cubic ScPt (110)/monoclinic La2Si2O7 (011) | r²SCAN+rVV10 | shortest film–substrate distance: 2.11 Å | interface dipole: 3.25 eV
hexagonal AuSn (10-10)/orthorhombic perovskite BaTiO3 (100) | r²SCAN+rVV10 | shortest film–substrate distance: 2.13 Å | interface dipole: 0.20 eV
Pm-3m NiAl(110) on Im-3 IrAs3(110) | r²SCAN+rVV10 | shortest film–substrate distance: 2.30 Å | interface dipole: 0.22 eV
CsCl-type YAg (111)/tetragonal Cu2CdSiTe4 (001) | r²SCAN+rVV10 | shortest film–substrate distance: 2.76 Å | interface dipole: -1.97 eV